Calculated properties

| Crystal | Space group | Case | Theory | Volume [Å³ per atom] |
|---|---|---|---|---|
| Au₂BrCs₃ | Immm, no. 71 | pressurized to 4 GPa | vdW-DF3-opt2 | 35 |
| Al₂Ge₂MgSr | P3̄m1, no. 164 | - | DFT (PBEsol) | 21 |
| AuGaSe₂ | P4₂/m, no. 84 | - | WC | 29 |
| Al₂As₃In | Imm2, no. 44 | - | DFT-LDA | 24 |